Computed values

substrate-free HfO₂ film with a thickness of 5 cation layers, cut parallel to the (111) plane of the polar Pca21 crystal, polar axis along c, 4 O per surface replaced by 2 F each, per 45 Å² cell; LDA on r²SCAN+rVV10 geometries (remark: not checked against measurements); energy of the crystal that it was cut from relative to the bulk monoclinic (P21/c) phase 48.6 meV per cation; vacuum level at the polarization's positive face minus that at its negative face -1.23 eV
substrate-free ZrO₂ film with a thickness of 10 cation layers, cut parallel to the (111) plane of the polar Pca21 crystal, polar axis along c, clean surfaces; one-shot HSE06 on r²SCAN+rVV10 orbitals and geometries (remark: not checked against measurements); energy of the crystal that it was cut from relative to the bulk monoclinic (P21/c) phase 62.4 meV per cation
substrate-free Hf₀.₅Zr₀.₅O₂ film with a thickness of 5 cation layers, cut parallel to the (111) plane of the polar Pca21 crystal, polar axis c, Hf and Zr in alternate planes, with 1 × (3 O replaced by 2 N) on each face per 45 Å² cell; PBEsol on r²SCAN+rVV10 geometries (remark: not checked against measurements); energy of the crystal that it was cut from relative to the bulk monoclinic (P21/c) phase 55.2 meV per cation; vacuum level at the polarization's positive face minus that at its negative face -1.17 eV